Computed values

According to r2SCAN on r2SCAN+rVV10 geometries, I41/amd TiO₂ (anatase) as a freestanding (112) slab 6 cation layers thick (with 1 HF taken up on each face per 29 Å² cell) (remark: not checked against measurements; these methods wrongly put other TiO2 phases below rutile) has an energy with respect to bulk rutile (P42/mnm) and gas-phase HF at 0 K of -11.8 meV per cation and a bulk energy of the corresponding polymorph with respect to rutile (P42/mnm) of -42.5 meV per cation.